Compound & Space group & System & Method & Mean atomic volume [Å³/atom] \\
\hline
ordered Mg0.4Hg0.4Zn0.2S & R3m & (11-20) plane strained biaxially by -2.25% & MACE-MPA-0 (machine-learned potential) & 24 \\